First-principles data

Within r2SCAN, the bcc Mo Σ11 (332)[1-10] symmetric tilt grain boundary containing Sn (substituting for Mo 0.7 Å from the boundary plane, one solute atom per 0.93 nm²) (remark: this method missed its lab check) is found to have an E$_{seg}$ relative to a substitutional site in bulk Mo (negative if bound) of -0.40 eV.
the breaking of the silicon-silicon bond in SiH(SiH$_{3}$)$_{2}$-SiH$_{3}$ (a molecular model of silicon) by liquid water (3 further explicit waters, in pure water, direct path with no adduct) was studied in LC-ωPBE-D3(BJ)/SMD//B3LYP-D4 (remark: this method missed its lab check), where its Gibbs free energy barrier at 25 °C (largest rise from the reactants or any preceding minimum) equals 153.4 kJ/mol and its log₁₀(k$_{TST}$/s⁻¹) per bond (pure H₂O, 25 °C) equals -14.1.
Ta(HCl)NCl$_{2}$ adsorbed on (10-11)-oriented ε-TaN terminated by nitrogen atoms was studied in rev-vdW-DF2 (remark: this method missed its lab check; some starts fell apart, so it may be short-lived), where its formation energy relative to Ta(s), HCl(g), NH$_{3}$(g) and H$_{2}$(g) equals -5.61 eV.
Within optB88-vdW//rev-vdW-DF2, the reaction cyclo[CCCHCHCH]* → CCHCHCHC* on Al/Co-terminated CoAl(110) (remark: not checked against measurements) is found to have a reaction energy with each species adsorbed separately of -1.12 eV.
Within optB88-vdW//rev-vdW-DF2, the ring-opening step cyclo[CCCCHCHCH]* -> CCHCHCHCC* on the Ir(111) surface (remark: the same calculation in rev-vdW-DF2 missed its lab check) is found to have an intrinsic activation energy of the surface step, from the adsorbed reactant of 1.04 eV.
gas-phase dissociative attachment (e + SeH(SH) → SH⁻ + SeH) was studied in r2SCAN-D4//ωB97X-D3(BJ) (remark: not checked against measurements), where its thermodynamic threshold energy at 0 K equals 0.13 eV.
one N atom on free-standing monolayer h-BN with a single N vacancy (the relaxed defect's two sides differ, and one is called the upper) was studied in RPBE-D3(0) on r2SCAN+rVV10 geometries (remark: barely checked against measurements), where its E$_{bind}$ at the global-minimum site (free-atom reference, bound states positive) equals 12.12 eV, its energy relative to ½ N2 (at its deepest site) equals -7.09 eV and its energy relative to an adatom on the pristine sheet (at its deepest site) equals -11.71 eV.
A gain peak (mostly the N-H stretch of hydrogen-bonded NH bonded to two Si) in the infrared difference spectrum (after less before, reacting groups only, field normal to the surface, 20 cm-1 line width) of the step N-H* + SiH3(NiPr2) → N-SiH3* + HNiPr2 on (0001) face of beta-Si$_{3}$N$_{4}$ carrying 6.0 NH$_{2}$ sites and 6.0 NH sites per nm² (1.5 nm² cell) was studied in r2SCAN+rVV10 (remark: not checked against measurements; the product may have lower forms), where its ΔI$_{IR}$ gained per cell (equal-height single line) equals 23 km/mol.
An O atom (of a hydroxyl; neighbours Ga at 1.89 Å (which has 5 O), In at 2.09 Å (5 O); H at 1.013 Å; 1.01 Å from the defect) at an O vacancy holding two H (charge +2; as one H on metal and a hydroxyl; the missing O was bonded to 2 In and 1 Zn; nearest metals In at 2.0 Å, In at 2.3 Å, Zn at 2.7 Å, Ga at 3.4 Å and Ga at 3.6 Å) in amorphous InGaZnO4 was studied in HSE06 on r2SCAN geometries (remark: such values missed their lab check; a learned potential made the glass; the structure isn't a minimum in HSE06; the sign means little, as η is near 1), where its ¹⁷O quadrupolar coupling constant C_Q equals 3.91 MHz and its quadrupolar asymmetry parameter η$_{Q}$ equals 0.88.
the oxidative addition IrCl(CO)$_{3}$(g) + H$_{2}$O(g) → IrH(OH)Cl(CO)$_{3}$(g) was studied in ωB97X-D3(BJ), where its entropy of activation at 298 K and 1 bar (singlet pathway, from separated reactants) equals -141.8 J/(mol K) and its zero-point energy correction to the activation enthalpy from separated reactants (singlet pathway) equals -2.4 kJ/mol.
Within TASK on r2SCAN geometries, aluminum-doped Si$_{3}$Ge (P-4m2) containing 2.5×10²⁰ cm⁻³ of substitutional Al_Si (0.694% of that sublattice) (ordered alloy, periodic array of neutral dopants, site beside 2 Si and 2 Ge, at the undoped r2SCAN lattice, site symmetry mm2, no spin-orbit coupling) (remark: the same calculation in HSE06 missed its lab check; another form is close in energy, and other methods may prefer it) is found to have a calculated doping-induced band gap change between the host-like band edges of -0.039 eV.
an fcc Al bicrystal with substitutional Bi at its Σ5 (210)[001] symmetric tilt boundary (one Bi atom per 0.18 nm² of boundary, pulled along its normal at 0 K with the lateral lattice held, 32-site bicrystal 4.0 Å across at its narrowest with boundaries 15 Å apart) was studied in PBEsol (remark: not checked against measurements; a rearranged structure's, as it gave way in part first, so it may depend much on the loading steps; usually a few % past an instability), where its theoretical strength σ$_{th}$ (maximum normal stress in tension) equals 6.7 GPa.
the gas-phase dissociative electron attachment e⁻ + SnF(OH)2 → Sn(OH)2⁻ + F was studied in PBE0-D3(BJ)//ωB97X-D3(BJ) (remark: not checked against measurements), where its thermodynamic threshold energy at 0 K equals 2.31 eV.
An O atom (bonded to H and S; donating an H bond to O) of intact adsorbed MeSO3H on Ru(0001), with a quarter layer of O in hcp hollows (2×2) (coverage 0.99 per nm²) was studied in PBEsol ΔSCF on r2SCAN+rVV10 geometries (remark: its lab check passed, but had no case like this; at best metastable, as a reacted form is lower), where its binding energy E$_{b}$ of the oxygen 1s level with respect to the Fermi energy after calibration to one experimental line equals 532.98 eV.
Intact adsorbed SiI4 on bare, unpassivated (110) NiAl (coverage 1.08 per nm²) was studied in r2SCAN on r2SCAN+rVV10 geometries (remark: at best metastable, as a reacted form is lower), where its work function of the adsorbate-covered surface equals 4.37 eV.
Within LDA, wurtzite-type GaN with magnesium substituted on 12.5% and molybdenum on 4.17% of the cation sites (stress-free, one quasi-random Ga40Mg6Mo2N48 cell) (remark: not checked against measurements) is found to have a longitudinal sound velocity v$_{33}$^D of 7.62 km s⁻¹.